crystal; case; theory; remark; result
the reaction SiI3OCH(CH2N(CH3)2)(CH3)* → dmap* + SiI3* on Ni/Si-terminated NiSi(010) (axes b < a < c); dmap: 1-dimethylamino-2-propoxide; harmonic transition-state theory on RPBE//rev-vdW-DF2; "the surface itself rearranges; the path may rise further; it probably has a faster way to split; may include a sideways shift of the top layer, which this method favours; only an estimate, as no saddle converged"; "log10 of the forward rate constant in s⁻¹ at 200 °C 3.6; log10 of the forward rate constant in s⁻¹ at 300 °C 5.2; log10 of the forward rate constant in s⁻¹ at 400 °C 6.3"
surface reaction SiH3SiH2SiH2* → SiH3SiH2* + SiH2* on tetragonal MoSi2(110) (Mo/Si termination); -; RPBE//rev-vdW-DF2; "not checked against measurements; a bond is so stretched that an adsorbate may be little more than its pieces; an adsorbate has partly split"; reaction energy E_rxn, non-interacting separate adsorbates -0.16 eV
SiH3N(CH3)2* on Si-terminated CoSi2(111) precovered by CH2CHCH2* at 6.3 nm⁻²; slab area 1.12 × 10⁻¹⁴ cm² per cell; RPBE//rev-vdW-DF2; "the same calculation in rev-vdW-DF2 missed its lab check on clean surfaces; the surface itself rearranges; the search may have missed a lower arrangement of the layer"; adsorbate binding energy (negative = attractive) 0.21 eV
SiH2Cl2/β-Si3N4(10-10) (clean surface); molecularly adsorbed at 0.76 per nm²; r²SCAN+rVV10; "not checked against measurements; at best metastable, as a reacted form is lower in r2SCAN+rVV10"; electronic adsorption energy ΔE_ads, exothermic negative -1.03 eV
(0001) face of wurtzite-structure ZnO after hydroxylation, carrying 5.6 OH bridges per nm²; "surface Zn atom (bonded to 3 O, and to C of the adsorbate; 1.0 Å below the adsorbate-free surface's top heavy atom) beside reacted ZnEt2 (split into C2H5Zn (on O) and C2H5 (on Zn)), adsorbate coverage of 0.92 per nm²"; HSE06 ΔSCF on r²SCAN+rVV10 geometries; "its lab check passed, but had no case like this; the slab has an unscreened polarization field; the slab's own field lowers the top's lines by roughly 0.2 eV against the substrate's; other products may be lower"; ΔBE(Zn 2p3/2) vs. the substrate peak -0.07 eV
ferroelectric Pca2_1 ZrO2(111) film sandwiched between Ru(0001) electrodes under short-circuit conditions; 6 cation planes thick, hcp Ru strained to fit the film, abrupt single-domain model, polarization counted from cubic fluorite, with 1 O removed for each outermost cation at its top interface, polarized toward the top interface; LDA on r²SCAN+rVV10 geometries; not checked against measurements; through-thickness electric field in the film (positive along P, negative against it) -1.8 MV/cm
pyridine adsorbed on bare tetragonal SrTiO3(001), TiO2-ended; molecularly adsorbed at 0.83 per nm²; r²SCAN+rVV10; the real surface's reconstruction is left out; electronic adsorption energy ΔE_ads, exothermic negative -1.40 eV
α-SiO2 (quartz) (10-10) with 7.6 vicinal Si–OH per nm²; "etch step (*O)SiF3 + HF(g) → *OH + SiF4(g) (HF breaking the last Si-O back bond; once the site has reacted with 2 HF), simulation box with 1.31 nm² in-plane area"; r²SCAN+rVV10; not checked against measurements; "E_ads of the reactant (negative if bound) -0.67 eV; E(separated products) − E(separated reactants) -0.22 eV; energy change on forming the adsorbed products from the separated reactants -0.57 eV; desorption energy of the gas-phase product 0.35 eV"
quartz-type germanium dioxide; silicon at the germanium position (Si_Ge), charge 0, C2 symmetry, local vibrational mode: the 3rd highest of 10; RPBE at r²SCAN's lattice; "its lab check passed, but had no case like this; may lie within the host's longitudinal optical band"; ν_harm 970 cm⁻¹
Al(CH3)3Cl on Al-terminated Ni2Al3(10-11); -; rev-vdW-DF2; some starts fell apart, so it may be short-lived; "net atoms-in-molecules (AIM) charge of the adsorbate -0.90 e; adsorption-induced work function shift Δφ for a surface area of 1.21 nm² per adsorbate -0.13 eV; highest harmonic vibrational frequency of the adsorbate 3057 cm⁻¹"
near-interface trivalent silicon (two Si back bonds, one O back bond), HfO2 on Si(001); 0.4 Å into the Si from interface 1, the upper (001) face of Si against HfO2, total charge 0, reaction: Si-H + H2O → Si-OH + H2; r2SCAN meta-GGA; "one path at one site in one model; the reactants have a lower arrangement; the start differs between HSE06 and r2SCAN; not checked against measurements"; IS energy vs. isolated neutral passivated site + H2O(g) 0.34 eV
gas-phase dissociative electron attachment e⁻ + GeCl2(OiPr) → GeCl(OiPr)⁻ + Cl; -; CCSD(T)//ωB97X-D3(BJ); not checked against measurements; 0 K thermochemical limit for the reaction 0.99 eV
Zn(C2H5)2 + Si2Cl6 → Zn(SiCl3)(C2H5) + SiCl3CH2CH3 (silylation, gas phase); -; r²SCAN-D4//ωB97X-D3(BJ); not checked against measurements; ΔH_rxn at 298 K -75.6 kJ/mol
AlMe2(OiPr) adsorbed on bare hexagonal La2O3(0001); coverage 0.83 per nm², intact; rev-vdW-DF2//r²SCAN+rVV10; "not checked against measurements; counts from the monomer, though the vapour can be largely dimers"; electronic adsorption energy ΔE_ads, exothermic negative -2.67 eV
amorphous In-Ga-Zn oxide (In:Ga:Zn = 2:3:1); "O atom (of a hydroxyl; neighbours In at 2.23 Å (which has 6 O), In at 2.26 Å (5 O), In at 2.40 Å (6 O); H at 0.984 Å; 0.98 Å from the defect) at interstitial H (charge +1; as a hydroxyl; nearest metals Ga at 2.5 Å, In at 2.6 Å, In at 2.6 Å, In at 2.8 Å and Zn at 3.2 Å), 1 eV broadening, energy scale calibrated to ZnO's measured peak"; LAK with a full core hole on r²SCAN geometries; "such values missed their lab check; a learned potential made the glass; includes a lasting rearrangement of the glass"; "O K-edge absorption threshold (taken at a cross-section of 0.25 Mb) 533.54 eV; E_centroid (O K-edge XAS, 528–548 eV) 538.96 eV; X-ray absorption peak energy E_p (O K edge, 1st of 3 peaks) 535.0 eV; O K-edge NEXAFS peak energy (2nd peak out of 3) 536.6 eV; E_peak (O K-edge absorption, peak 3 of 3) 538.4 eV"
w-aluminum nitride; molybdenum at the aluminum position (Mo_Al), N↑ − N↓ equivalent to 1 μB at q = +2 and 2 μB at q = +1; HISS; such values missed their lab check; "0 K emission peak width (FWHM) for capture of a CBM electron by the +2 charge state 0.61 eV; emission FWHM at 0 K for hole capture in charge state +1 0.58 eV"
bare monoclinic HfO2(-111); "surface O atom (bonded to 3 Hf, and to Sn of the adsorbate; 0.5 Å below the adsorbate-free surface's top heavy atom) beside the adsorbed product of the step Sn(NMe2)4 → Sn(NMe2)3* + NMe2*, coverage 0.76 per nm²"; PBEsol ΔSCF on r²SCAN+rVV10 geometries; "its lab check passed, but had no case like this; the product may have lower forms"; "O 1s core ionization energy (relative to the vacuum level of the surface with no adsorbate, calibrated using one experimental peak) 535.53 eV; ΔBE(O 1s) vs. the substrate peak -0.12 eV"
CH2CCHCHCHCHCC adsorbed on Al/Cu-terminated θ-CuAl2(101); -; rev-vdW-DF2; this method missed its lab check; E_f (vs. CH4(g), H2(g)) 10.44 eV
N diffusion along the Σ7 (0001) twist grain boundary in hcp Ru; -; RPBE; the same calculation in r2SCAN missed its lab check; "E_m of interstitial N along [3-1-20] 1.49 eV; E_m of interstitial N along [-15-40] 1.49 eV"
pristine GaAs(110); "etch step (*As)2(*AsCl)GaCl → the surface without it + GaCl(g) (GaCl leaving; once the site has reacted with 1 Cl2), simulation box with 1.35 nm² in-plane area"; HSE06-D3(BJ)//r²SCAN+rVV10; "not checked against measurements; a spin crossing wasn't calculated; a structure isn't fully relaxed; it's only for a move to another site; its electronic state is in doubt; the saddle may be that of another motion"; "activation energy E_a 2.70 eV; E(TS) − E(adsorbed products) 1.02 eV"
GaP (F-43m) at a substitutional Si doping level of 7.7×10²⁰ cm⁻³ (P-site dopant fraction x = 3.12%); periodically repeated neutral dopants, lattice constants fixed at the undoped r2SCAN values, no SOC; r2SCAN meta-GGA; the same calculation in HSE06 missed its lab check; calculated energy gap change due to doping, between the band edges of host character -0.120 eV
a-In-Zn-O (cation ratio In:Zn = 2:1); "O atom (bonded to 3 In and 1 Zn; 2.77 Å from the defect) at an O vacancy (charge +2; the missing O was bonded to 3 In; nearest metals In at 2.3 Å, In at 2.7 Å, In at 2.8 Å, Zn at 2.9 Å and Zn at 3.0 Å)"; r2SCAN meta-GGA; "not checked against measurements; a learned potential made the glass; includes a lasting rearrangement of the glass; without the cell's charged background, about 0.2 eV higher per unit of positive charge; with the core hole its sign may differ"; "initial-state chemical shift of the O 1s binding energy from its mean in the defect-free film 0.10 eV; O 1s BE shift (initial state only, same atom, defective minus pristine) 0.33 eV"
clean GaN(10-10) surface; "C atom (in CHO2; bonded to H and 2 O) of reacted HCOOH (split into CHO2 (on Ga) and H (on N)), adsorbate coverage of 1.01 per nm²"; r²SCAN ΔSCF on r²SCAN+rVV10 geometries; "not checked against measurements; other products may be lower"; initial-state C 1s binding-energy shift referenced to C with one H and 2 O neighbors in gas-phase HCOOH 0.75 eV
amorphous In-Ga-Zn-O (In:Ga:Zn = 5:1:3); "O atom (bonded to 3 In; to 3 In and 1 Ga without the defect; 3.56 Å from the defect) at interstitial H (charge -1; as a hydroxyl; nearest metals In at 2.3 Å, Zn at 2.5 Å, In at 2.5 Å, In at 2.7 Å and Zn at 3.0 Å)"; HSE06 on r²SCAN geometries; "such values missed their lab check; a learned potential made the glass; metals trap two of the electrons, and in HSE06 such forms are almost never as stable as charge +1; includes a lasting rearrangement of the glass"; ¹⁷O NMR quadrupolar coupling parameter C_Q 4.49 MHz
amorphous phase of ZrSiO4; reaction Si-O + NH3 → Si-NH2 + H-O of one molecule with one Si-O bond, for cleavage of one typical Si–O bond of length 1.68 Å, Si center bound to 4 O, departing O bound to 2 Si and 1 Zr, angles at O of 87° and 123° to the bond; r²SCAN+rVV10; "this method missed its lab check on reaction energies; a learned potential made the glass; other bonds change too; the search is unsure in glasses with a metal"; "G(products) − G(reactants) at 25 °C with each gas at 1 bar 1.49 eV; G(products) − G(reactants) at 400 °C with each gas at 1 bar 2.15 eV; G(products) − G(reactants) at 900 °C with each gas at 1 bar 3.00 eV"
a-In-Ga-O (cation ratio In:Ga = 1:2); "O atom (of a hydroxyl; neighbours Ga at 2.09 Å (which has 5 O), In at 2.23 Å (5 O), In at 2.35 Å (6 O); H at 1.007 Å; 1.01 Å from the defect) at interstitial H (charge +1; as a hydroxyl; nearest metals Ga at 2.3 Å, In at 2.4 Å, In at 2.6 Å, Ga at 2.7 Å and In at 2.9 Å)"; r2SCAN meta-GGA; "not checked against measurements; a learned potential made the glass; without the cell's charged background, about 0.2 eV higher per unit of positive charge; with the core hole its sign may differ"; "initial-state chemical shift of the O 1s binding energy from its mean in the defect-free film 0.25 eV; O 1s BE shift (initial state only, same atom, defective minus pristine) 0.97 eV"
O vacancy with added NH near the interface of Al2O3 on Al0.25Ga0.75N(0001); 0.8 Å into amorphous Al2O3 from interface 1 (Ga face, (0001), of Al0.25Ga0.75N); HSE06 hybrid DFT; "one site in one model; a nearby site is lower; a lower state of another sort isn't counted; a lower structure may be missing; not checked against measurements"; "NH-radical binding energy (bound if >0), q = +2 before and after binding 2.35 eV; energy released on binding a free NH radical, E_F at the VBM of Al0.25Ga0.75N 2.35 eV; binding energy of NH relative to the free radical (positive = bound), Fermi energy at the Al0.25Ga0.75N gap centre 4.83 eV"
amorphous Ga-Zn oxide (Ga:Zn = 1:1); O atom (bonded to 3 Ga at 1.83 to 2.11 Å), defect-free, quenched sample 7; LAK on r²SCAN geometries; "such values missed their lab check; a learned potential made the glass"; ¹⁷O NMR quadrupolar coupling parameter C_Q 5.00 MHz
amorphous In-Ga-Zn oxide (In:Ga:Zn = 1:2:1); "O atom (neighbours Ga at 1.85 Å (which has 4 O), Zn at 1.92 Å (4 O), In at 2.06 Å (4 O); 3.03 Å from the defect) at an O vacancy (charge 0; the missing O was bonded to 1 In, 1 Ga and 1 Zn; nearest metals Ga at 1.7 Å, Zn at 1.7 Å, In at 2.9 Å, Ga at 3.1 Å and Ga at 3.2 Å)"; r2SCAN meta-GGA; "not checked against measurements; a learned potential made the glass; includes a lasting rearrangement of the glass; with the core hole its sign may differ"; "initial-state chemical shift of the O 1s binding energy from its mean in the defect-free film 0.61 eV; O 1s BE shift (initial state only, same atom, defective minus pristine) 0.37 eV"
amorphous In-Ga-Zn-O (In:Ga:Zn = 4:1:1); "O atom (of a hydroxyl; neighbours Ga at 2.12 Å (which has 5 O), In at 2.19 Å (6 O), In at 2.29 Å (6 O); H at 0.986 Å; 0.99 Å from the defect) at interstitial H (charge +1; as a hydroxyl; nearest metals Ga at 2.7 Å, Ga at 2.7 Å, In at 2.8 Å, In at 2.8 Å and In at 3.0 Å)"; r2SCAN meta-GGA; "not checked against measurements; a learned potential made the glass; without the cell's charged background, about 0.2 eV higher per unit of positive charge; with the core hole its sign may differ"; "initial-state chemical shift of the O 1s binding energy from its mean in the defect-free film 0.47 eV; O 1s BE shift (initial state only, same atom, defective minus pristine) 0.74 eV"
RuAl(110) surface carrying 4.0 F atoms per nm² on its terrace; etch step *RuF2 + *F → RuF3(g) (the Ru is an adatom, and takes F from the terrace), periodic surface cell, 1.00 nm² in area; r²SCAN+rVV10; "not checked against measurements; its electronic state is in doubt; r2SCAN+rVV10's magnetism here may be an artefact"; ΔE to the adsorbed final state, prior to desorption 0.93 eV
atomic Al on a single HfS2 sheet (1T polytype, isolated adatom); -; transition-state theory on PBEsol with r²SCAN+rVV10's prefactor; the same calculation in r2SCAN+rVV10 missed its lab check on barriers; "surface-diffusion hop rate per path, lowest-barrier direction, 25 °C 4.3e+08 s⁻¹; surface-diffusion hop rate per path, lowest-barrier direction, 100 °C 2.6e+09 s⁻¹; surface-diffusion hop rate per path, lowest-barrier direction, 250 °C 2e+10 s⁻¹; surface-diffusion hop rate per path, lowest-barrier direction, 400 °C 6.1e+10 s⁻¹"